Calculated properties

atomic P on the stepped Rh(211) surface, 1.4 P atoms/nm², most stable site; rev-vdW-DF2 (remark: this method missed its lab check on pure metals); phosphorus adsorption energy ΔE_ads referenced to PH3(g) − 3/2 H2(g) (negative values are exothermic): -2.96 eV
Ni interstitial in a-TiSi2O6, in charge state +3, EF = (E_VBM + E_CBM)/2, averaged over the most favourable site per cell; r2SCAN (remark: not checked against measurements; a learned potential made the glass; the glass settled further in some cells; charge or spin leaves the guest in some cells; an electronic state is unsure); E_sol (ref. bulk Ni): 2.80 eV; solution energy relative to a free Ni atom: -1.79 eV
interstitial F in amorphous In-Zn oxide (In:Zn = 2:1), at a site where it rests at charge -1 as a fluoride ion, with F bonded to Zn at 2.07 Å, Zn at 2.08 Å, Zn at 2.24 Å, Fermi level at the conduction band minimum, against ½F2; HSE06 (remark: a learned potential made the glass; not checked against measurements; one site in one model); E_f (q = -1): -2.58 eV
the reaction Al(CH3)2Cl* → Al(CH3)2* + Cl* on Al-terminated RuAl(100) precovered with 5.6 Cl per nm², 1.07 nm² cell; harmonic transition-state theory on RPBE//rev-vdW-DF2 (remark: the search may have missed a lower arrangement of the layer; only an estimate, as no saddle converged; may be too fast, as any rise to the separated fragments isn't counted); log10 of the forward rate coefficient in s⁻¹ at 200 °C: 2.2; log10 of the forward rate coefficient in s⁻¹ at 300 °C: 4.1; log10 of the forward rate coefficient in s⁻¹ at 400 °C: 5.5
amorphous phase of In-Ga-Zn-O with 5:1:6 cation stoichiometry, Zn atom (bonded to 4 O; 3.32 Å from the defect) (the lower in coupling of 2 such) at an O vacancy holding one H (charge -1; as H on metal; the missing O was bonded to 2 In and 1 Ga; nearest metals Ga at 1.6 Å, In at 1.7 Å, In at 2.4 Å, Zn at 3.3 Å and Zn at 3.7 Å); r2SCAN (remark: such values missed their lab check; a learned potential made the glass; it may ionize in a larger cell; metals trap two of the electrons, and in HSE06 such forms are almost never as stable as charge +1); C_Q(⁶⁷Zn): 23.1 MHz; EFG asymmetry parameter η: 0.54
H2F3⁻-mediated Si–N bond breaking in the SiH(OH)2-NHSiH3 cluster model of silicon nitride in water, 3 additional explicit H₂O, etchant at 1 mol L⁻¹, associative reaction path; ωB97M-V/SMD//B3LYP-D4 (remark: this method missed its lab check; the change with temperature is unreliable; ωB97M-V's Si-N barriers are far below those from measured etch rates); ΔG‡ at 80 °C (maximum rise in G from the reactants or any prior minimum): 57.8 kJ mol⁻¹; log10 of the reaction rate per bond in 1/s from the Eyring equation at 80 °C with 1 M etchant: 4.3
hydroxylated hexagonal La2O3(0001), with 10.0 OH per nm², reaction O-H* + O-Ta(NtBu)(NEt2)2* → (O)2Ta(NtBu)(NEt2)* + HNEt2 (later ligand exchange; following O-H* + Ta(NtBu)(NEt2)3 → O-Ta(NtBu)(NEt2)2* + HNEt2; the grafted Ta is bonded to one O and one OH of the surface), 1.20 nm² cell; r2SCAN+rVV10 (remark: other bonds change too); Bader net atomic charge on the reacting O atom, transition state: -1.36 e; Bader net atomic charge on the reacting H atom, transition state: 0.52 e; Bader net atomic charge on the reacting Ta atom, transition state: 2.68 e; Bader net atomic charge on the reacting N atom, transition state: -1.21 e
gaseous Ni(EtCp), name: (ethylcyclopentadienyl)nickel; G0W0@ωB97X-D3(BJ)//ωB97X-D3(BJ) (remark: not checked against measurements); IE of occupied level 31, numbered from the top with degenerate levels merged: 21.9 eV; IE of occupied level 32, numbered from the top with degenerate levels merged: 24.4 eV; IE of occupied level 33, numbered from the top with degenerate levels merged: 26.4 eV
gas-phase dissociative ionization e⁻ + MnCp(CO)2(OH2) → MnCp(CO)2⁺ + H2O + 2 e⁻; B2GP-PLYP-D3(BJ)//ωB97X-D3(BJ) (remark: not checked against measurements; a ground state's spin is unsure); 0 K thermochemical limit for the reaction: 8.21 eV
SiH2I2* → SiH2I* + I* on tetragonal MoSi2(112), Si-terminated, 1.8 C6H6 nm⁻² precoverage, surface cell area 1.65 nm²; harmonic transition-state theory on optB88-vdW//rev-vdW-DF2 (remark: the same calculation in rev-vdW-DF2 missed its lab check on clean surfaces' barriers; an adsorbed state may be short-lived); log10 kb (s⁻¹ per site, unit coverages) at 300 °C: 0.1
reaction Ni(cyclo[C(CHCH3)CHCHCHCH])(EtCp)* → Ni(EtCp)* + cyclo[C(CHCH3)CHCHCHCH]* on Al-terminated NiAl(100); harmonic transition-state theory on rev-vdW-DF2 (remark: this method missed its lab check on barriers; a bond is so stretched that an adsorbate may be little more than its pieces); log10 of the forward rate coefficient in s⁻¹ at 200 °C: 5.0; log10 of the forward rate coefficient in s⁻¹ at 300 °C: 6.2; log10 of the forward rate coefficient in s⁻¹ at 400 °C: 7.1
TaN (space group P-62m), interstitial Re; r2SCAN; Bader charge on Re: -0.63 e; Re magnetic moment: 0 μ_B; relaxation volume ΔV_rel: 21.4 Å³; shortest Re-N interatomic distance: 2.15 Å; shortest Re-Ta interatomic distance: 2.33 Å
surface-fluorinated bixbyite In2O3(111) (F coverage: 3.4 atoms/nm²), ligand transfer F* + AlH(CH3)2 → H* + AlF(CH3)2, which hands H to a top In atom (originally bonded to 3 O and 3 F), 1.78 nm² surface cell; ωB97M-V//r2SCAN+rVV10 (remark: r2SCAN+rVV10 missed its lab check on barriers; a higher saddle may lie on the way; a lower path may exist; the barrier may be largely the molecule's release from another site; the reagent may bind far more strongly at the surface's O); activation energy from the adsorbed state: 1.19 eV; effective barrier including desorption, defined as the largest rise from any state to a later state: 2.16 eV
gas-phase ligand exchange Ti(CH3)2Cp2 + SiH2Cl2 → Ti(CH3)Cp2Cl + SiH2ClCH3; transition-state theory with Eckart tunneling on PW6B95-D3(BJ)//ωB97X-D3(BJ) (remark: not checked against measurements; part of the path wasn't followed, so the barrier may be higher); log₁₀ of the rate coefficient in cm³ molecule⁻¹ s⁻¹ at 100 °C in the high-pressure limit: -21.5; log₁₀ of the rate coefficient in cm³ molecule⁻¹ s⁻¹ at 200 °C in the high-pressure limit: -20.2; log₁₀ of the rate coefficient in cm³ molecule⁻¹ s⁻¹ at 300 °C in the high-pressure limit: -19.4; log₁₀ of the rate coefficient in cm³ molecule⁻¹ s⁻¹ at 400 °C in the high-pressure limit: -18.8
amorphous phase of In-Ga-Zn-O with 3:2:1 cation stoichiometry, 13 O atoms (those within 4 Å of the defect) at an O vacancy (charge 0; the missing O was bonded to 4 In; nearest metals In at 1.7 Å, In at 2.1 Å, In at 2.1 Å, In at 2.3 Å and Ga at 3.3 Å); r2SCAN (remark: not checked against measurements; a learned potential made the glass); initial-state ⟨EB(defect) − EB(no defect)⟩ for the O 1s level of the same atoms: 0.18 eV
hydroxylated rutile-SnO2(110) carrying 4.7 terminal OH nm⁻² and 4.7 bridging OH nm⁻², reaction O-H* + Sn(NEtMe)4 → O-Sn(NEtMe)3* + HNEtMe (first ligand exchange), 1.29 nm² surface cell; r2SCAN+rVV10 (remark: crowded by its periodic images; other bonds change too; sensitive to the slab's thickness); Bader net atomic charge on the reacting O atom, transition state: -1.29 e; Bader net atomic charge on the reacting H atom, transition state: 0.60 e; Bader net atomic charge on the reacting Sn atom, transition state: 2.14 e; Bader net atomic charge on the reacting N atom, transition state: -1.18 e
amorphous phase of InGaZnO4 (270 K/ps quench), Ga atom (neighbours O at 1.86, 1.86, 1.88, 2.09 and 2.14 Å; nearest metal Ga at 3.22 Å; 6.81 Å from the defect) at an O vacancy holding one H (charge 0; as H on metal; the missing O was bonded to 1 In and 2 Ga; nearest metals Ga at 1.7 Å, Ga at 1.7 Å, Zn at 2.9 Å, In at 3.4 Å and Zn at 3.5 Å); LAK on r2SCAN geometries (remark: a learned potential made the glass; this form is never the stable one in HSE06); spin-up minus spin-down s-electron count in the atomic PAW sphere: 0.003 electrons; atomic p spin population (PAW sphere): 0.002 electrons; net spin of d character in the atom's projector augmented-wave sphere: 0.001 electrons
Al3Zr (space group I4/mmm), free-standing 1.22 nm thick (101) film, D023 structure, 25 atomic layers, both faces Al-terminated and cut 0.49 Å above the next Al layer, 300 K, current along [010], by projection on atomic spheres; r2SCAN; proportion of the total ballistic conductance G_bal in atomic plane 13 from the top (a plane of aluminum): 0.9 %
amorphous In-Ga mixed oxide with a molar In-to-Ga ratio of 2:1, Ga atom (neighbours O at 1.82, 1.85 and 1.86 Å; H at 1.63 Å; nearest metal Ga at 3.10 Å; 1.63 Å from the defect) at an O vacancy holding two H (charge 0; as two H on metals; the missing O was bonded to 2 In and 2 Ga; nearest metals Ga at 2.0 Å, Ga at 2.0 Å, In at 2.6 Å, In at 2.6 Å and Ga at 3.5 Å); HSE06 ΔSCF on r2SCAN geometries (remark: not checked against measurements; a learned potential made the glass); core-electron binding energy shift ΔCEBE of Ga 2p from the Ga mean in the defect-free film: 0.42 eV
gas-phase ion-pair formation e⁻ + PH(NEtMe)2 → P(NEtMe)2⁺ + H⁻ + e⁻; CCSD(T)//ωB97X-D3(BJ) (remark: not checked against measurements); 0 K thermochemical limit for the reaction: 7.81 eV
alpha-Al2O3 (space group R-3c), Cl on O's site next to Si on Al's site, charge -1, spin 1/2, about C1 symmetry, nucleus: Si with 3 O at 1.84 to 2.03 Å, part of the defect and with the most spin; PBEsol on HSE06 geometries (remark: the isotropic part lacks core polarization); ²⁹Si isotropic hf coupling (Axx + Ayy + Azz)/3: -747 MHz; ²⁹Si anisotropic HFCC A_aniso (A∥ = A_iso + 2A_aniso): -75.4 MHz
wurtzite ZnO, arsenic on the zinc site, spin magnetic moments of 0 and 1 μB in charge states +3 and +2, respectively; HSE06 (remark: one charge is never the lowest (negative U); such energies were too low in their lab check); vertical defect-to-conduction-band transition energy, initial charge +2: 1.89 eV; Eem for hole capture at q = +2 (vertical, if radiative): 0.65 eV
amorphous Ga-Zn mixed oxide with a molar Ga-to-Zn ratio of 1:2, Ga atom (bonded to 4 O; 3.98 Å from the defect) at an O vacancy holding one H (charge +1; as H on metal; the missing O was bonded to 1 Ga and 3 Zn; nearest metals Ga at 1.9 Å, Zn at 2.0 Å, Zn at 2.5 Å, Zn at 2.6 Å and Zn at 3.5 Å); r2SCAN (remark: such values missed their lab check; a learned potential made the glass); nuclear quadrupole coupling constant C_Q of ⁷¹Ga: 12.2 MHz; EFG asymmetry parameter η: 0.82
monoclinic HfO2(010) between W(110) electrodes with 5.6 more O per nm², Hf atom (bonded to 6 O at 2.01 to 2.74 Å and 1 W at 3.22 Å; 2.0 Å from the defect's centre; 2.6 Å into the monoclinic HfO2(010) from the electrode's outer plane) at an O vacancy (1.9 Å into the monoclinic HfO2(010) from the electrode's outer plane) in a stack; r2SCAN ΔSCF (remark: atoms' shifts narrowly missed their lab check; one small model of the interface; a final state screened by an electron from the metal, up to 1 eV under the poorly screened one; the frozen core made Hf's shifts 21% too large in test molecules); change in the same atom's Hf 4f binding energy on introducing the defect: -0.05 eV
one Br atom on free-standing monolayer h-BN with a single B vacancy whose 3 rim atoms are replaced by O, at the transition state for permeation; r2SCAN+rVV10 (remark: bonds of the sheet break open); total magnetic moment μ_tot (spin contribution): 1 μ_B
Si3H8(ads) → SiH3SiHSiH3(ads) + H(ads) on TiSi2(111) (C54 phase, Si termination, I precoverage 5.9 nm⁻²), surface cell area 1.36 nm²; harmonic transition-state theory on rev-vdW-DF2 (remark: this method missed its lab check on clean surfaces' barriers; it may split as it lands; the layer has a lower arrangement that the search missed); log10 of the forward rate coefficient in s⁻¹ at 200 °C: -0.3; log10 of the forward rate coefficient in s⁻¹ at 300 °C: 1.7; log10 of the forward rate coefficient in s⁻¹ at 400 °C: 3.1
gaseous AlMe(NH3), name: ammine(methyl)aluminium; binary-encounter-Bethe (BEB) theory on Hartree-Fock orbitals with an ωB97M-V threshold (remark: this method missed its lab check); σ_max (total electron-impact ionization): 10.7 Å²
hydroxylated β-Ga2O3(010) at a terminal OH coverage of 5.8 nm⁻² and a bridging OH coverage of 5.8 nm⁻², O atom (in C2H6GaO3; bonded to O and C) of the adsorbed product of the step O-GaMe2* + O3 → O-GaMe(OOOMe)* (earlier: GaMe3 binds at O-H and loses Me as CH4), surface coverage 0.73 nm⁻²; r2SCAN ΔSCF on r2SCAN+rVV10 geometries (remark: not checked against measurements; the product may have lower forms); initial-state (IS) contribution to the O 1s core-electron binding energy (CEBE) shift from O bound to another O atom in gaseous O3: -0.98 eV
amorphous In-Ga mixed oxide with a molar In-to-Ga ratio of 1:2, O atom (bonded to 3 Ga; 2.71 Å from the defect) at interstitial H (charge -1; as H on metal; nearest metals Ga at 1.6 Å, In at 2.5 Å, Ga at 2.7 Å, Ga at 2.8 Å and In at 3.5 Å); r2SCAN (remark: such values missed their lab check; a learned potential made the glass; usually not the lowest form at this charge; includes a lasting rearrangement of the glass); NQCC C_Q for ¹⁷O: 5.12 MHz; EFG asymmetry parameter η: 0.51
the reaction 2 Ni(iPr-amd)2(g) + 3/2 SiH3Cl(g) → Ni2Si(s) + 4 CH3CH(CH3)NC(CH3)NC(CH3)CH3(g) + 1/2 SiHCl3(g) + 4 H2(g), iPr-amd: N,N'-diisopropylacetamidinate; rev-vdW-DF2 (remark: this method missed its lab check, putting depositions too far uphill); ΔEel for the reaction: -0.32 eV; Gibbs free energy of reaction at 200 °C and 1 bar partial pressure of each gas: -4.84 eV; Gibbs free energy of reaction at 300 °C and 1 bar partial pressure of each gas: -5.63 eV; Gibbs free energy of reaction at 400 °C and 1 bar partial pressure of each gas: -6.42 eV
Al2O3 on InGaZn4O7 (both amorphous), O atom (bonded to 1 O at 1.45 Å and 2 Al at 1.93 to 1.99 Å; 2.8 Å from the defect's centre; 2.2 Å into the amorphous Al2O3 from the interface) at interstitial O (charge 0; 1.4 Å into the amorphous Al2O3 from the interface) in a stack; r2SCAN ΔSCF on HSE06 geometries (remark: atoms' shifts narrowly missed their lab check; one small model of the interface; includes a wider rearrangement of the stack; atoms move off their sites); change in the same atom's O 1s binding energy on introducing the defect: 2.43 eV
Janus monolayer of SnS-type Sn2STe with the SnS half above and the SnTe half below, optimized after seeding polar displacements; LDA (remark: not checked against measurements); valence band edge Ev relative to the vacuum above the top surface: -4.232 eV; CB edge position vs. top vacuum level: -3.624 eV